According to DLPNO-CCSD(T)/CBS//B3LYP-D4 plus ωB97M-V/SMD solvation, the breaking of the Si-N bond by F⁻(aq) in silicon nitride modeled as the cluster Si(OH)F2-NHSiH3 (3 added explicit waters, c(etchant) = 1 mol/L, associative path instead of the lowest path located) (remark: this method missed its lab check; ωB97M-V's Si-N barriers are far below those from measured etch rates) has an activation free energy at 25 °C (largest rise from the reactants or any earlier minimum) of 68.5 kJ mol⁻¹.
According to LC-ωPBE-D3(BJ)/SMD//B3LYP-D4, the aqueous cleavage of the Si-N bond of SiF3-NHSiH3 (a cluster model of silicon nitride) by acetic acid (3 further explicit waters, etchant at 1 mol/L, associative path) (remark: this method missed its lab check; ωB97M-V's Si-N barriers are far below those from measured etch rates) has a Δ‡G at 25 °C (greatest increase from the reactants or any preceding local minimum, counting those off the path) of 50.1 kJ mol⁻¹ and a log10(k_Eyring/s⁻¹) per bond at 25 °C with 1 mol/L etchant of 4.0.
At the LC-ωPBE-D3(BJ)/SMD//B3LYP-D4 level, GeCl(OH)2–OGeH3 + H3O⁺(aq) (Ge–O acid hydrolysis, GeO2 cluster model) (3 added explicit waters, c(etchant) = 1 mol/L, associative path instead of the lowest path located) (remark: this method missed its lab check) shows an activation free energy at 25 °C (largest rise from the reactants or any earlier minimum) of 61.7 kJ mol⁻¹.
According to r2SCAN-D4/SMD//B3LYP-D4, acid hydrolysis of the Si–F bond in Si(OH)2F-F by aqueous H3O⁺ (3 extra explicit H2O, [etchant] = 1 M, associative pathway) (remark: this method missed its lab check; probably too high, as the hydronium must stay beside the bond) has an activation free energy at 25 °C (largest rise from the reactants or any earlier minimum) of 80.3 kJ mol⁻¹ and a log10(k_Eyring/s⁻¹) per bond at 25 °C with 1 mol/L etchant of -1.3.
At the r2SCAN-D4/SMD//B3LYP-D4 level, Ge–O bond cleavage in Ge(OGeH3)(OH)2-OGeH3 (a cluster model of GeO2) by HCl in aqueous solution (explicit solvation by 3 extra waters, 1 molar etchant in preassociated form, associative channel) (remark: this method missed its lab check) shows an activation free energy at 25 °C (largest rise from the reactants or any earlier minimum) of 26.8 kJ mol⁻¹ and a log10 of the per-bond transition state theory rate in s⁻¹ at 25 °C with 1 M preformed etchant complex of 8.1.
At the ωB97M-V/SMD//B3LYP-D4 level, the aqueous cleavage of the Si-O bond of Si(OH)3-OTi(OH)3 (a cluster model of a silicate of Ti) by water (helped by H3PO4) (3 further explicit waters, etchant at 1 mol/L, an alternative to the lowest path found, associative path) (remark: this method missed its lab check; the metal has fewer neighbors than in many solids, so may react far more easily than its film; the metal may hold too few waters; forms with a further bridge, which can be much lower, were left out) shows an activation free energy at 25 °C (largest rise from the reactants or any earlier minimum) of 87.7 kJ mol⁻¹.
According to LC-ωPBE-D3(BJ)/SMD//B3LYP-D4, the aqueous cleavage of the Sn-O bond of Sn(OH)3-OSn(OH)2CH3 (a cluster model of a tin-oxo resist) by acid hydrolysis with H3O⁺ (3 additional explicit water molecules, 1 M etchant, hydrolysis) (remark: this method missed its lab check; the metal has fewer neighbors than in many solids, so may react far more easily than its film; the metal may hold too few waters; ωB97M-V's barriers on metals are below measured ones; forms with a further bridge, which can be much lower, were left out) has an activation free energy at 25 °C (largest rise from the reactants or any earlier minimum) of 58.1 kJ mol⁻¹ and a log10(k_Eyring/s⁻¹) per bond at 25 °C with 1 mol/L etchant of 2.6.
According to PBE0-D3(BJ)/SMD//B3LYP-D4, the aqueous cleavage of the Ge-O bond of Ge(OH)F2-OGe(OH)3 (a cluster model of GeO2) by water (3 further explicit waters, in pure water, associative path) (remark: this method missed its lab check) has a Δ‡G at 25 °C (greatest increase from the reactants or any preceding local minimum, counting those off the path) of 28.8 kJ mol⁻¹ and a per-bond log10 TST rate (rate in s⁻¹) in water alone at T = 25 °C of 7.7.
At the PBE0-D3(BJ)/SMD//B3LYP-D4 level, the attack of H3PO4(aq) that breaks the Si–N bond of Si(NH2)F2-NHSiH3 (a cluster representing silicon nitride) (3 extra explicit H2O, [etchant] = 1 M, associative pathway) (remark: this method missed its lab check; probably overstates the barrier, as another protonated group would leave first; ωB97M-V's Si-N barriers are far below those from measured etch rates) shows an activation free energy at 25 °C (largest rise from the reactants or any earlier minimum) of 41.7 kJ mol⁻¹ and a log10(k_Eyring/s⁻¹) per bond at 25 °C with 1 mol/L etchant of 5.5.
At the ωB97M-V/C-PCM//B3LYP-D4 level, the aqueous cleavage of the In-O bond of [In(OH)3-OSi(OH)3]⁻ (a cluster model of a silicate of In) by F⁻ (3 further explicit waters, etchant at 1 mol/L, a path on which the metal first binds the new group) (remark: this method missed its lab check; continuum solvation is poor at so high a charge; the metal has fewer neighbors than in many solids, so may react far more easily than its film; the metal may hold too few waters; ωB97M-V's barriers on metals are below measured ones; forms with a further bridge, which can be much lower, were left out) shows an activation free energy at 25 °C (largest rise from the reactants or any earlier minimum) of 29.0 kJ mol⁻¹ and a log10(k_Eyring/s⁻¹) per bond at 25 °C with 1 mol/L etchant of 7.7.
According to PBE0-D3(BJ)/SMD//B3LYP-D4, the SiH2(OH)-Ge(SiH3)3 + H2O2 reaction in water (Si–Ge bond oxidation, cluster model of SiGe) (3 additional explicit water molecules, 1 M etchant, stepwise oxidation, alternative to the lowest pathway found) (remark: this method missed its lab check; ωB97M-V's barriers for Ge and SiGe are far above those from measured etch rates) has an activation free energy at 25 °C (largest rise from the reactants or any earlier minimum) of 77.9 kJ mol⁻¹.
According to r2SCAN-D4/SMD//B3LYP-D4, the aqueous cleavage of the Sn-O bond of Sn(OH)3-OSn(OH)3 (a cluster model of SnO2) by acid hydrolysis with H3O⁺ (no further explicit waters, etchant at 1 mol/L, hydrolysis) (remark: this method missed its lab check; the metal has fewer neighbors than in many solids, so may react far more easily than its film; the metal may hold too few waters; with so few waters the separated reactants lie too high, so the etchant seems too reactive; ωB97M-V's barriers on metals are below measured ones; forms with a further bridge, which can be much lower, were left out) has an activation free energy at 25 °C (largest rise from the reactants or any earlier minimum) of 47.7 kJ mol⁻¹ and a log10(k_Eyring/s⁻¹) per bond at 25 °C with 1 mol/L etchant of 4.4.
According to ωB97M-V/SMD//B3LYP-D4, the aqueous cleavage of the Ge-O bond of Ge(OH)2F-OSiH3 (a cluster model of SiGe's oxide) by HF (3 further explicit waters, etchant at 1 mol/L, an alternative to the lowest path found, associative path) (remark: this method missed its lab check) has an activation free energy at 25 °C (largest rise from the reactants or any earlier minimum) of 29.9 kJ mol⁻¹.
According to ωB97M-V/C-PCM//B3LYP-D4, the Ge(SiH3)3-SiH3 + H2O2 reaction in water (Ge–Si bond oxidation, cluster model of SiGe) (one-step oxidation pathway at c_etchant = 1 M, model with 3 additional explicit H₂O) (remark: this method missed its lab check; ωB97M-V's barriers for Ge and SiGe are far above those from measured etch rates) has an activation free energy at 25 °C (largest rise from the reactants or any earlier minimum) of 136.7 kJ mol⁻¹ and a log10(k_Eyring/s⁻¹) per bond at 25 °C with 1 mol/L etchant of -11.2.
According to ωB97M-V/SMD//B3LYP-D4, the aqueous SiH3-Cl + OH⁻ reaction (Si-Cl bond broken) (adduct-free direct pathway, 1 M etchant, 3 added explicit waters) (remark: this method missed its lab check; rough, as its top isn't a saddle) has an activation free energy at 25 °C (largest rise from the reactants or any earlier minimum) of 33.0 kJ mol⁻¹ and a log10(k_Eyring/s⁻¹) per bond at 25 °C with 1 mol/L etchant of 7.0.
According to ωB97M-V/C-PCM//B3LYP-D4, Si-H oxidation in Si(GeH3)F2-H (SiGe model cluster) by CH3COOOH(aq) (stepwise oxidation mechanism, 3 additional explicit waters, etchant concentration 1 mol/L) (remark: this method missed its lab check) has an activation free energy at 25 °C (largest rise from the reactants or any earlier minimum) of 90.1 kJ mol⁻¹ and a log10(k_Eyring/s⁻¹) per bond at 25 °C with 1 mol/L etchant of -3.0.
At the r2SCAN-D4/SMD//B3LYP-D4 level, the aqueous oxidation of the Si-H bond of Si(SiH3)3-H (a cluster model of silicon) by H2O2 with HCl (3 further explicit waters, etchant at 1 mol/L, its parts already together, one-step oxidation) (remark: this method missed its lab check) shows an activation free energy at 25 °C (largest rise from the reactants or any earlier minimum) of 85.1 kJ mol⁻¹ and a log10 of the per-bond transition state theory rate in s⁻¹ at 25 °C with 1 M preformed etchant complex of -2.1.
At the ωB97M-V/C-PCM//B3LYP-D4 level, the aqueous cleavage of the Si-Si bond of Si(AsH2)(SiH3)(OH)-SiH3 (a cluster model of silicon with arsenic) by F⁻ (3 added explicit waters, c(etchant) = 1 mol/L, associative path instead of the lowest path located) (remark: this method missed its lab check) shows an activation free energy at 25 °C (largest rise from the reactants or any earlier minimum) of 59.1 kJ mol⁻¹.
According to ωB97M-V/C-PCM//B3LYP-D4, H2O2-mediated Si–O bond scission in the SiO2 model cluster Si(OH)F2-OSiH3 in water without cleavage of the etchant's O–O bond (3 extra explicit H2O, [etchant] = 1 M, associative pathway) (remark: this method missed its lab check) has an activation free energy at 25 °C (largest rise from the reactants or any earlier minimum) of 69.8 kJ mol⁻¹ and a log10(k_Eyring/s⁻¹) per bond at 25 °C with 1 mol/L etchant of 0.6.
At the ωB97M-V/C-PCM//B3LYP-D4 level, the aqueous cleavage of the Si-N bond of Si(CH3)3-NHSiH3 (a cluster model of SiCN) by water (helped by H3PO4) (3 further explicit waters, etchant at 1 mol/L, an alternative to the lowest path found, associative path) (remark: this method missed its lab check; ωB97M-V's Si-N barriers are far below those from measured etch rates) shows an activation free energy at 25 °C (largest rise from the reactants or any earlier minimum) of 67.4 kJ mol⁻¹.
According to LC-ωPBE-D3(BJ)/SMD//B3LYP-D4, the aqueous cleavage of the Si-O bond of Si(CH3)3-OSi(OH)3 (a cluster model of a silylated oxide or low-k film) by water (helped by NH4⁺) (3 further explicit waters, etchant at 1 mol/L, direct path with no adduct) (remark: this method missed its lab check) has an activation free energy at 25 °C (largest rise from the reactants or any earlier minimum) of 130.7 kJ mol⁻¹ and a log10(k_Eyring/s⁻¹) per bond at 25 °C with 1 mol/L etchant of -10.1.
According to ωB97M-V/SMD//B3LYP-D4, the aqueous oxidation of the Si-H bond of Si(NH2)3-H (a cluster model of hydrogen-rich nitride or polysilazane) by H2O2 (3 additional explicit water molecules, 1 M etchant, stepwise oxidation, alternative to the lowest pathway found) (remark: this method missed its lab check; the vibrations don't confirm a saddle; probably too high, as this functional overestimates saddles with a long O-O bond) has an activation free energy at 25 °C (largest rise from the reactants or any earlier minimum) of 82.0 kJ mol⁻¹.
At the LC-ωPBE-D3(BJ)/SMD//B3LYP-D4 level, oxidation by aqueous HO2⁻ of the Ge–Ge bond in germanium modeled as a Ge(GeH3)2(OH)–GeH3 cluster (3 additional explicit water molecules, 1 M etchant, stepwise oxidation, alternative to the lowest pathway found) (remark: this method missed its lab check; rough, as a constrained structure stands in for a saddle; ωB97M-V's barriers for Ge and SiGe are far above those from measured etch rates) shows an activation free energy at 25 °C (largest rise from the reactants or any earlier minimum) of 109.3 kJ mol⁻¹.
At the PBE0-D3(BJ)/SMD//B3LYP-D4 level, Al(OH)F(H2O)–OAl(OH)2(H2O) + H3O⁺(aq) (Al–O acid hydrolysis, Al2O3 cluster model) (3 additional explicit water molecules, 1 M etchant, hydrolysis) (remark: this method missed its lab check; the metal has fewer neighbors than in many solids, so may react far more easily than its film; the metal may hold too few waters; ωB97M-V's barriers on metals are below measured ones; forms with a further bridge, which can be much lower, were left out) shows an activation free energy at 25 °C (largest rise from the reactants or any earlier minimum) of 56.3 kJ mol⁻¹ and a log10(k_Eyring/s⁻¹) per bond at 25 °C with 1 mol/L etchant of 2.9.